Simulation summary

[PBE] calcium nickel germanide CaNiGe (Pnma): heat of formation = -0.53 eV atom⁻¹
[r2SCAN] titanium vanadium boride Ti2VB6 (P6/mmm): heat of formation = -0.99 eV atom⁻¹
[r2SCAN] Lu-Fe-Co compound Lu2Fe3Co (P6_3/mmc): heat of formation = -0.13 eV atom⁻¹
[r2SCAN+rVV10] CrSbO4 (Cmmm): heat of formation = -2.01 eV atom⁻¹
[PBE] Y4Ir2CuBr2 (I4/mmm): heat of formation = -0.91 eV atom⁻¹
[r2SCAN] indium antimonide InSb (Immm): heat of formation = -0.03 eV atom⁻¹; vs experiment: InSb (cubic, F-43m): formation enthalpy = -30.5 kJ/mol (298 K)
[PBE] Gd6SiSb2 (P-62m): heat of formation = -0.80 eV atom⁻¹
[r2SCAN] Ca-Ir-Al compound Ca2Ir3Al (R-3m): heat of formation = -0.65 eV atom⁻¹
[r2SCAN] Rh2GeSi (P2_1/m): heat of formation = -0.70 eV atom⁻¹
[r2SCAN] barium tantalum oxide BaTa2O6 (P6_3/mcm): heat of formation = -3.27 eV atom⁻¹
[r2SCAN+rVV10] BiLaOSe2 (P2_1/m): heat of formation = -1.94 eV atom⁻¹
[r2SCAN+rVV10] ZrTeI (F-43m): heat of formation = -1.07 eV atom⁻¹